Calculated properties

The complex formed by a substitutional Y impurity at the Zr site and a missing O atom in ordered Hf0.5Zr0.5O2 (Pc) (polar orthorhombic phase, Hf and Zr in alternate (001) planes, charge 0, spin 1/2, on the O site with 1 Hf and 2 Zr at a mean 2.11 Å, about C1 symmetry, nucleus: Zr with 6 O at 2.01 to 2.25 Å, 3.59 Å from the atom with the most spin) was studied in HSE06, where its f-projected spin magnetization within the atom's PAW sphere equals 0.001 electrons.